When Cu2SnS2Se [Imm2] is calculated with r²SCAN+D3(BJ) (remark: doubtful: it includes the strain energy of another functional's geometry), the energy of formation is -0.4 eV/atom.

We ran WC on TaAs2 [P4/nmm] and found that its energy of formation is -0.3 eV/atom.

We ran HSE06 hybrid DFT on Ca3CoO6 [C2/m] and found that its energy of formation is -1.8 eV/atom.

We ran r²SCAN+D3(BJ) on Y4CuZn2Al [R-3m] and found that its energy of formation is -0.4 eV/atom.